| compound | case | method | remark | result |
|---|---|---|---|---|
| surface-fluorinated monoclinic HfO₂(1̄11) (F coverage: 18.3 atoms/nm²) | top Hf atom (originally bonded to 6 F; already out on the surface, 6.3 Å from its lattice site) carrying 4 H (the surface has 4 F fewer), 1.31 nm² cell of a rebuilt version of the surface | r2SCAN+rVV10 | the surface has many rebuilt forms, and lower ones may exist; the surface is metastable, as it has a lower form | Bader net atomic charge (NAC) of Hf 2.42 e; total ligand charge from Bader analysis -2.07 e; displacement of the Hf atom toward the vacuum -1.26 Å; d_min(Hf–surface) 2.11 Å; number of bonds still linking the Hf atom to the surface 2 |
| Hf on Mo's site in a stack of monoclinic HfO2(010) between Mo(110) electrodes with 5.6 more O per nm² | in the electrode's outer plane at interface 1, at a site bonded to 9 Mo + 2 O, 9.4×10¹³ per cm² | PBEsol | one site in one model | Bader effective charge of the Hf atom (negative = electrons gained) 1.53 e |
| HfF₄ (1̄11) surface | top Hf atom (originally bonded to 6 F) carrying 2 Me2amd (the surface has 2 F fewer; Me2amd = N,N'-dimethylacetamidinate), A = 1.78 nm² per surface cell | r2SCAN+rVV10 | - | Bader net atomic charge (NAC) of Hf 2.72 e; total ligand charge from Bader analysis -0.99 e; displacement of the Hf atom toward the vacuum 0.14 Å; d_min(Hf–surface) 2.17 Å; number of bonds still linking the Hf atom to the surface 4 |